DFT results

CaGaRh (P4/nmm); MACE-MPA-0 (machine-learned potential); volume per atom: 21 Å³/atom
Al2InN4Sc (R3m), +0.5% biaxial strain in the (0001) plane; r2SCAN; volume per atom: 10 Å³/atom